HSE06+rVV10 on r2SCAN+rVV10 geometries gives one Au atom on free-standing monolayer 1H-MoSe2 with one Mo vacancy (remark: not checked against measurements; leaving the opening costs more) a permeation barrier across the sheet, referenced to the landing site of 0.01 eV.